Calculated properties

* reaction hfac* → CHC(CF3)O* + CF3CO* on Ru(0001), hfac: hexafluoroacetylacetonate: rev-vdW-DF2 (remark: not checked against measurements) reaction energy (each species adsorbed separately) 0.08 eV
* dissociation of adsorbed CH3CHCHC into adsorbed CH2CHCHC and H on Mo(110): RPBE//rev-vdW-DF2 (remark: not checked against measurements) reaction energy (each species adsorbed separately) -0.46 eV